{"compound": "RbNaHg2Br6", "space_group": "R-3", "system": "Ga_Hg, 1 in every 8 substituted", "method": "PBEsol+SOC", "total spin magnetic moment of the cell [μB]": 0.997, "largest local magnetic moment (spin contribution) [μB]": 0.352, "magnitude of the largest atomic orbital magnetic moment [μB]": 0.004}
{"compound": "V2Rh9Al", "space_group": "P4/mmm", "method": "HISS", "density of states within about 0.4 eV of the Fermi energy [states/eV per atom]": 0.454}
{"compound": "BaAl2Ge2", "space_group": "I4/mmm", "system": "(100) surface, 4.3 Å slab", "method": "PBEsol", "mean nearest-neighbour distance [Å]": 2.692, "height difference between the highest and lowest nuclei in the film [Å]": 2.205, "minimum nearest-neighbour distance [Å]": 2.539}
{"compound": "NbNiAl2", "space_group": "I-4m2", "system": "(100) surface, 3.8 Å slab", "method": "MS1", "E_vac − EF [eV]": 3.94}
{"compound": "Ti3Ge", "space_group": "Cmcm", "system": "(010) surface, 9.1 Å slab", "method": "r2SCAN+SOC", "remark": "doubtful: it includes the strain energy of another functional's geometry", "surface energy γ [J/m²]": 1.84}
{"compound": "ordered Cd0.6Zn0.4S", "system": "(100)-oriented slab, roughly 8 Å in thickness, a {110} face of the cubic parent, outermost sulfur substituted with selenium", "method": "HSE06", "E_vac − E_CBM [eV]": 3.63}
{"compound": "ZnCrAlS4", "space_group": "Imma", "system": "Ga_Al, 1 in every 4 substituted", "method": "r2SCAN", "energy of substitution [eV]": 1.52}
{"compound": "Ga3AlP2As2", "space_group": "Amm2", "system": "neutral O interstitial, 32-atom cell, from the pure elements", "method": "MACE-MPA-0 (machine-learned potential)", "formation energy E_f [eV]": -2.19}
{"compound": "Ti4CuAl5", "space_group": "P3m1", "system": "V_Al[0] (site 4 of 5), 40 atoms per supercell", "method": "vdW-DF2", "density of states within about 0.4 eV of the Fermi energy [states/eV per atom]": 0.850}
{"compound": "MoCo3Al2", "space_group": "P4/mmm", "system": "In_Al, 25% In substitution", "method": "r2SCAN+rVV10", "density of states within about 0.4 eV of the Fermi energy [states/eV per atom]": 0.587}
{"compound": "Ca3Sn", "space_group": "P63/m", "system": "Ca_i[0], 24 atoms per supercell", "method": "r2SCAN+D3(BJ)-ATM+SOC", "density of states within about 0.4 eV of the Fermi energy [states/eV per atom]": 0.567}
{"compound": "CoPd2", "space_group": "C2/m", "system": "(001) surface, 11.9 Å slab", "method": "HISS", "remark": "doubtful: the cells may be in different spin or electronic states, so their differences needn't come from the stated change", "net magnetization [μB per atom]": 0.96}